Calculated properties

At the PBEsol at r²SCAN's lattice level, Y substituting for Zr adjacent to C substituting for O in HfO4Zr [Pc, No. 7] (polar orthorhombic phase, Hf and Zr in alternate (001) planes, charge +2, at a 4-fold site of O, C1 symmetry) shows an average distance between the defect C atom and 2 neighboring O atoms of 1.388 angstrom.

According to HSE06 at r²SCAN's lattice, Ga substituting for Al adjacent to C substituting for O in sapphire (Al2O3) (charge +3, C1 symmetry) has an average distance between the defect C atom and 2 neighboring O atoms of 1.405 angstrom.